Calculated properties

Calculations on β-Al0.25Ga1.75O3/β-AlIn0.25Ga0.75O3 on β-AlIn0.25Ga0.75O3(−201) with a dielectric-dependent hybrid+SOC (remark: this method failed a lab check: barrier for holes) yield a barrier height for holes going from the first layer to the second layer of 0.004 eV.
With r²SCAN+rVV10, we obtain for CdS(110) (F-43m)/BeTe(110) (F-43m) (remark: this method missed its lab check) a barrier height for electrons going from the substrate to the film of -1.83 eV.